DFT results

Within SevenNet-l3i5 (machine-learned potential), ordered Mg0.25Hg0.25Zn0.5Te (P-4m2) (in the CdHgZn2Te4 lattice) is found to have a lowest ω_opt(Γ) (< 0 if imaginary) of 28.30 cm-1. Within hybrid DFT (HSE06), ReFePd (P3m1) (remark: not the ground state; doubtful; without LO-TO splitting) is found to have a highest Γ-point phonon frequency of 314 cm-1.